We ran PBEsol on A-type lanthana (+5.4% shear strain between [11-20] and [1-100]) and found that its strain energy is 6.246 meV per atom and its stress in shear is 2.322 GPa. We ran r2SCAN on SrMg2Sb2O8 (space group #147) (on the lattice of SrMg2P2O8) and found that its mean nearest-neighbour distance is 1.868 angstrom and its mean bond length between the Sb site and its 4 nearest neighbours is 1.842 angstrom. We ran r2SCAN on ScNb2O6 (space group #2) and found that its E_form is -3.17 eV atom⁻¹. We ran PBEsol on ordered Ba0.25Sr0.75ZrO3 (space group #111) (+1% biaxial strain in the (001) plane) and found that its computed band gap is 3.53 eV.